DFT results

We ran r2SCAN with spin–orbit coupling on holes in monoclinic O5 V2 [Cc, #9] and found that its Seebeck coefficient (1e+18 cm⁻³ doping, 600 K) is 759 μV/K, its Seebeck coefficient (1e+19 cm⁻³ doping, 600 K) is 560 μV/K, its Seebeck coefficient (1e+20 cm⁻³ doping, 600 K) is 363 μV/K and its Seebeck coefficient (1e+21 cm⁻³ doping, 600 K) is 170 μV/K.
We ran r2SCAN with spin–orbit coupling on holes in SC16 CuCl (remark: The undoped crystal's own electrons and holes change the coefficient by 10 μV/K or more up to 10¹⁸ per cm³ at 600 K and up to 10¹⁹ at 900 K, and the second set's often at heavier doping and lower temperature too. Those values, of which some even have their sign reversed, hang on the gap, and on giving electrons and holes the same relaxation time. r2SCAN usually makes a gap too narrow. HSE06 gives these bands a gap of 2.13 eV) and found that its Seebeck coefficient (1e+18 cm⁻³ doping, 600 K) is 756 μV/K, its Seebeck coefficient (1e+19 cm⁻³ doping, 600 K) is 603 μV/K, its Seebeck coefficient (1e+20 cm⁻³ doping, 600 K) is 407 μV/K and its Seebeck coefficient (1e+21 cm⁻³ doping, 600 K) is 218 μV/K.
When holes in AgHg2AlTe4 [I-42m] is calculated with HSE06 with spin–orbit coupling, the Seebeck coefficient (1e+18 cm⁻³ doping, 600 K) is 563 μV/K, the Seebeck coefficient (1e+19 cm⁻³ doping, 600 K) is 367 μV/K, the Seebeck coefficient (1e+20 cm⁻³ doping, 600 K) is 182 μV/K and the Seebeck coefficient (1e+21 cm⁻³ doping, 600 K) is 63 μV/K.
We ran r2SCAN with spin–orbit coupling on electrons in SrCaHf2O6 [Imm2] and found that its Seebeck coefficient (1e+18 cm⁻³ doping, 600 K) is -557 μV/K, its Seebeck coefficient (1e+19 cm⁻³ doping, 600 K) is -360 μV/K, its Seebeck coefficient (1e+20 cm⁻³ doping, 600 K) is -176 μV/K and its Seebeck coefficient (1e+21 cm⁻³ doping, 600 K) is -72 μV/K.
We ran HSE06 with spin–orbit coupling on holes in tetragonal Ba4 Hf3 O10 [I4/mmm, #139] and found that its Seebeck coefficient (1e+18 cm⁻³ doping, 600 K) is 817 μV/K, its Seebeck coefficient (1e+19 cm⁻³ doping, 600 K) is 618 μV/K, its Seebeck coefficient (1e+20 cm⁻³ doping, 600 K) is 420 μV/K and its Seebeck coefficient (1e+21 cm⁻³ doping, 600 K) is 223 μV/K.
We ran HSE06 with spin–orbit coupling on electrons in orthorhombic Bi1 Mg2 O6 P1 [Cmcm, #63] and found that its Seebeck coefficient (1e+18 cm⁻³ doping, 600 K) is -668 μV/K, its Seebeck coefficient (1e+19 cm⁻³ doping, 600 K) is -470 μV/K, its Seebeck coefficient (1e+20 cm⁻³ doping, 600 K) is -272 μV/K and its Seebeck coefficient (1e+21 cm⁻³ doping, 600 K) is -82 μV/K.
When holes in orthorhombic As1 Ce1 F1 O4 [Pnma, #62] is calculated with HSE06 with spin–orbit coupling, the Seebeck coefficient (1e+18 cm⁻³ doping, 600 K) is 721 μV/K, the Seebeck coefficient (1e+19 cm⁻³ doping, 600 K) is 523 μV/K, the Seebeck coefficient (1e+20 cm⁻³ doping, 600 K) is 327 μV/K and the Seebeck coefficient (1e+21 cm⁻³ doping, 600 K) is 148 μV/K.
We ran r2SCAN with spin–orbit coupling on holes in tetragonal Al2 Be1 N4 Si1 [I-42m, #121] and found that its Seebeck coefficient (1e+18 cm⁻³ doping, 600 K) is 823 μV/K, its Seebeck coefficient (1e+19 cm⁻³ doping, 600 K) is 625 μV/K, its Seebeck coefficient (1e+20 cm⁻³ doping, 600 K) is 427 μV/K and its Seebeck coefficient (1e+21 cm⁻³ doping, 600 K) is 233 μV/K.
When holes in rhombohedral As2 Sn1 Zn1 [R3m, #160] is calculated with HSE06 with spin–orbit coupling, the Seebeck coefficient (1e+18 cm⁻³ doping, 600 K) is -28 μV/K, the Seebeck coefficient (1e+19 cm⁻³ doping, 600 K) is 121 μV/K, the Seebeck coefficient (1e+20 cm⁻³ doping, 600 K) is 146 μV/K and the Seebeck coefficient (1e+21 cm⁻³ doping, 600 K) is 50 μV/K.
We ran r2SCAN with spin–orbit coupling on holes in monoclinic ordered Sr0.25Ca0.75SnO3 [Pm, #6] and found that its Seebeck coefficient (1e+18 cm⁻³ doping, 600 K) is 777 μV/K, its Seebeck coefficient (1e+19 cm⁻³ doping, 600 K) is 579 μV/K, its Seebeck coefficient (1e+20 cm⁻³ doping, 600 K) is 381 μV/K and its Seebeck coefficient (1e+21 cm⁻³ doping, 600 K) is 192 μV/K.
We ran HSE06 with spin–orbit coupling on holes in rhombohedral Pb1 Sn1 Te2 [R-3m, #166] and found that its Seebeck coefficient (1e+18 cm⁻³ doping, 600 K) is 72 μV/K, its Seebeck coefficient (1e+19 cm⁻³ doping, 600 K) is 221 μV/K, its Seebeck coefficient (1e+20 cm⁻³ doping, 600 K) is 182 μV/K and its Seebeck coefficient (1e+21 cm⁻³ doping, 600 K) is 77 μV/K.
When holes in kaolinite Al2Si2O5(OH)4 is calculated with HSE06 with spin–orbit coupling (remark: The holes are so heavy that they may hop rather than move in bands, which the calculation assumes), the Seebeck coefficient (1e+18 cm⁻³ doping, 600 K) is 817 μV/K, the Seebeck coefficient (1e+19 cm⁻³ doping, 600 K) is 618 μV/K, the Seebeck coefficient (1e+20 cm⁻³ doping, 600 K) is 420 μV/K and the Seebeck coefficient (1e+21 cm⁻³ doping, 600 K) is 220 μV/K.
When electrons in B1 CsBr is calculated with r2SCAN with spin–orbit coupling, the Seebeck coefficient (1e+18 cm⁻³ doping, 600 K) is -461 μV/K, the Seebeck coefficient (1e+19 cm⁻³ doping, 600 K) is -267 μV/K and the Seebeck coefficient (1e+20 cm⁻³ doping, 600 K) is -104 μV/K.
We ran HSE06 with spin–orbit coupling on holes in HgZnTe2 [I-42d] and found that its Seebeck coefficient (1e+18 cm⁻³ doping, 600 K) is 535 μV/K, its Seebeck coefficient (1e+19 cm⁻³ doping, 600 K) is 339 μV/K, its Seebeck coefficient (1e+20 cm⁻³ doping, 600 K) is 158 μV/K and its Seebeck coefficient (1e+21 cm⁻³ doping, 600 K) is 52 μV/K.
We ran r2SCAN with spin–orbit coupling on holes in trigonal Ag2 Ba1 Mg1 O8 V2 [P-3, #147] and found that its Seebeck coefficient (1e+18 cm⁻³ doping, 600 K) is 847 μV/K, its Seebeck coefficient (1e+19 cm⁻³ doping, 600 K) is 648 μV/K, its Seebeck coefficient (1e+20 cm⁻³ doping, 600 K) is 450 μV/K and its Seebeck coefficient (1e+21 cm⁻³ doping, 600 K) is 250 μV/K.
We ran HSE06 with spin–orbit coupling on electrons in RbNaLi6Si2O8 [C2/m] and found that its Seebeck coefficient (1e+18 cm⁻³ doping, 600 K) is -501 μV/K, its Seebeck coefficient (1e+19 cm⁻³ doping, 600 K) is -306 μV/K and its Seebeck coefficient (1e+20 cm⁻³ doping, 600 K) is -130 μV/K.